Compound; Space group; Theory; Ratio of absorption cross-section to particle volume for a small sphere suspended in water at wavelengths of 400 to 700 nm [μm²/μm³]; Ratio of absorption cross-section to particle volume for a small sphere suspended in water at wavelengths of 700 to 1350 nm [μm²/μm³]
Zn₄Fe₅; #139; DFT (r2SCAN); 20; 4.7
Al₄Ga₂Ag₃; #2; DFT (r2SCAN); 7.8; 1.6
YSc2Zn2; P4/mbm; DFT (r2SCAN); 28; 5.8
MgZrPd6; P4/mmm; DFT (r2SCAN); 11; 4.9
U₂SbN₂; #139; DFT (r2SCAN); 12; 4.9
IrMo₃Nb₄; #47; DFT (r2SCAN); 11; 2.8
GaPt₄Mg₃; #139; DFT (r2SCAN); 18; 5.5
Au₂Ge₂Bi; #139; DFT (r2SCAN); 9.0; 2.6
Zn₁₅Pt₂Sc₂; #166; DFT (r2SCAN); 16; 4.0
Sc₈C₃S₄F; #166; DFT (r2SCAN); 13; 15
Sn₂Ni₈Sb; #71; DFT (r2SCAN); 23; 4.8
Re₂ScO₆; #14; DFT (r2SCAN); 18; 11
ZrTa5Nb6; Immm; DFT (r2SCAN); 17; 3.6
full-Heusler Co₂ScGe; -; DFT (r2SCAN); 12; 5.5
Bi₂SbTe₃; #164; r2SCAN+rVV10; 6.1; 1.5
MnMoTa₂; #225; DFT (r2SCAN); 8.2; 5.1
Pt₈SrBaB₂; #191; DFT (r2SCAN); 16; 4.5
Al₅Sc₄Ba; #123; DFT (r2SCAN); 16; 4.1
Zr₅CP₃; #193; DFT (r2SCAN); 15; 4.3
Al₆Ga₂Co; #189; DFT (r2SCAN); 6.0; 2.8
ZnAl7; Fm-3m; DFT (r2SCAN); 3.0; 1.1
YCo2Al; Pmma; DFT (r2SCAN); 14; 5.4
Cu3TiTe3Se; R3m; r2SCAN+rVV10; 11; 5.4
Os₄TaTi₅; #123; DFT (r2SCAN); 6.2; 3.8
Zn₃MgY; #63; DFT (r2SCAN); 19; 4.1
MnNb₂; #139; DFT (r2SCAN); 8.3; 3.4
Ga₂Au₂Mg₂Ba; #166; DFT (r2SCAN); 23; 6.9
La2Au4Ge3Bi; P-4m2; DFT (r2SCAN); 15; 4.7
Sn₇Ru₂Y₃; #65; DFT (r2SCAN); 14; 6.1
Ga₂Y₄Si₅; #10; DFT (r2SCAN); 13; 4.5
LaCu2Sn2; I4/mmm; DFT (r2SCAN); 15; 6.6
RhY₂As₂; #194; DFT (r2SCAN); 17; 9.3